DFT results

Crystal  Theory  Remark  Result
ZrS3 (001)/Dy2O3 (110) junction  r2SCAN+rVV10  -  work of interfacial separation 0.51 J m-2; shortest film–substrate distance 2.98 Å; interface dipole 0.05 eV
Ti3O (0001)/TmIn3 (110) junction  r2SCAN+rVV10  -  work of interfacial separation 2.69 J m-2; shortest film–substrate distance 2.75 Å; contact potential difference Φ(film) − Φ(substrate) 0.52 eV
Im-3m Nb(100) on Pm-3m PdCu3(100)  r2SCAN+rVV10  -  work of interfacial separation 3.84 J m-2; shortest film–substrate distance 2.52 Å; contact potential difference Φ(film) − Φ(substrate) -1.25 eV
NdCd (100)/CdO (100) junction  r2SCAN+rVV10  this method failed a lab check: work of separation  work of interfacial separation 2.30 J m-2
P4/mmm TlAlF4(001) on Fd-3m C(100)  r2SCAN+rVV10  -  work of interfacial separation 0.31 J m-2; shortest film–substrate distance 3.05 Å; interface dipole -0.61 eV
MgMoN2 (10-10)/CuAlTe2 (103) junction  r2SCAN+rVV10  -  work of interfacial separation 1.25 J m-2; shortest film–substrate distance 2.09 Å; interface dipole -1.85 eV
cubic CdS (100)/CdSnAs2 (100) junction, coincidence cell 3  r2SCAN+rVV10  -  work of separation (WoS) 1.29 J m-2; shortest cross-interface distance d_min 2.54 Å; interface dipole 0.22 eV
P63/mmc MoS2(0001) on P42/mnm MnO2(110)  r2SCAN+rVV10  -  work of interfacial separation 0.43 J m-2; shortest film–substrate distance 3.01 Å; interface dipole -1.68 eV
NdN (100)/ZnCr2O4 (100) junction  r2SCAN+rVV10  -  work of interfacial separation 1.93 J m-2; shortest film–substrate distance 1.84 Å; interface dipole -1.70 eV
NiAl (110)–Co2Si-structured Ni2Si (101) interface  r2SCAN+rVV10  -  work of separation (WoS) 3.56 J m-2; work of adhesion (capped at twice the metal surface energy) 3.56 J m-2; contact angle (CA) 38 degrees; interlayer distance at the interface 1.75 Å
Nb3Sn (110)/Ca2Ga2O5 (010) junction  r2SCAN+rVV10  this method failed a lab check: work of separation  work of interfacial separation 3.16 J m-2
Ba2ZnAs2 (010)/SrZnO2 (101) junction  r2SCAN+rVV10  -  work of interfacial separation 0.86 J m-2; shortest film–substrate distance 2.57 Å; interface dipole -0.01 eV
SrTiO3 (110)/CaO2 (001) junction  r2SCAN+rVV10  -  work of interfacial separation 1.01 J m-2; shortest film–substrate distance 2.19 Å; interface dipole 0.77 eV
CaF2 (111)/PaCl5 (11-1) junction  r2SCAN+rVV10  -  work of interfacial separation 0.34 J m-2; shortest film–substrate distance 2.25 Å; interface dipole -1.56 eV
I41/amd MoB(001) on I-42m Cu2CdSnTe4(001)  r2SCAN+rVV10  this method failed a lab check: work of separation  work of interfacial separation 1.34 J m-2
TiGa3 (112)/GeAsSe (001) junction  r2SCAN+rVV10  this method failed a lab check: work of separation  work of interfacial separation 0.81 J m-2